Computed values

| Formula | Method | Remark | Result |
|---|---|---|---|
| P6322 Ni3N(10-11) on P63/mmc Hf3Al3C5(0001) | r2SCAN+rVV10 | - | work of separation (WoS) 4.33 J m-2; shortest film–substrate distance 2.04 Å; junction contact potential 1.33 eV |
| AuZn(100)/KAlF4(001) stack | r2SCAN+rVV10 | this method failed a lab check: work of separation | work of separation (WoS) 0.261 J m-2 |
| Os(0001) on ZrO2(110) (polar orthorhombic hafnia structure) | r2SCAN+rVV10 | this method failed a lab check: a work of adhesion's change between two substrates | interfacial cleavage energy 1.95 J m-2; W_adh (upper limit 2 × metal surface energy) 1.95 J m-2; θc 118 degrees |
| RbDyO2(10-14)/tetragonal GeO2(110) stack | r2SCAN+rVV10 | - | work of separation (WoS) 1.23 J m-2; shortest film–substrate distance 1.76 Å; interface dipole Δ -3.50 eV |